formula & system & method & remark & Bader charge of the reacting Cu atom at the transition state [e] & Bader charge of the reacting Cl atom at the transition state [e] & Bader charge of the reacting Zn atom at the transition state [e] & Bader charge of the reacting C atom at the transition state [e] \\
\hline
CuCl(110) & ligand transfer Cl* + Zn(CH3)2 → CH3* + ZnCl(CH3), which hands CH3 to a top Cu atom (originally bonded to 3 Cl), 1.60 nm² cell & r²SCAN+rVV10 & the whole slab distorted, so it may not be the real surface & 0.47 & -0.64 & 0.92 & -0.37 \\